Simulation summary

Task: estimate the PBEsol+D3 result for Bi4O4TeS [Cmmm] (remark: doubtful: it includes the strain energy of another functional's geometry).
Answer: ΔE_mix vs. I4/mmm Bi2O2Te and I4/mmm Bi2O2S 27.19 meV/atom